First-principles data

- iron(II) iodide (P-3m1, trigonal): HSE06 unit-cell parameter a 4.083 Å, unit cell dimension c 7.540 Å [measured: a = 4.04, c = 6.74 Å (CdI2 type)]